crystal, symmetry, system, functional, result
IrRhZnSn intermetallic, F4̄3m, in the IrRhZnGa lattice, r2SCAN-L, D(E) averaged from about 0.2 eV below to about 0.2 eV above E_F 0.477 states/eV per atom; mean magnitude of the group velocity on the Fermi surface 4.203 10⁵ m/s
AlIn₃Sb₃As, Cm, -, TASK, average electron effective mass 0.06 m_e
Ca₂Mg₃La intermetallic, P4/mmm, -, DFT-PBEsol, cell volume per atom 30.2 Å³/atom
titanium vanadium carbide (TiVC₂), P4/mmm, -, DFT-PBEsol, longitudinal wave velocity of the polycrystalline aggregate 10.23 km s⁻¹; isotropic aggregate V_S 6.183 km s⁻¹; Debye temperature from elastic wave velocities 968.2 K
Al2ZrO5, Cmcm, -, DFT-PBEsol, harmonic average of the effective mass of holes over crystal directions 1.132 m_e; Voigt–Reuss–Hill shear modulus 78.29 GPa; Hill-averaged Young's modulus 203.2 GPa; Poisson's ratio (Voigt–Reuss–Hill average) 0.298; longitudinal wave velocity of the polycrystalline aggregate 8.047 km s⁻¹
copper chloride (CuCl₃), C2/m, -, EV93, net spin moment 0.00 Bohr magnetons per atom
Sc₂Co₃Ga intermetallic, R3̄m, -, DFT-PBEsol, softest optical mode frequency at q = 0 (negative if unstable) 96.20 1/cm
TiAu2Zn, I4/mmm, on the lattice of TiPd2Zn, DFT-r2SCAN, e-ph resistivity at 300 K (I ∥ ab) 24.38 μΩ-cm; phonon resistivity ρ_ph parallel to c at T = 300 K 30.83 μΩ-cm; EPC constant λ 0.364; conduction-electron mean free path at 300 K 5.567 nm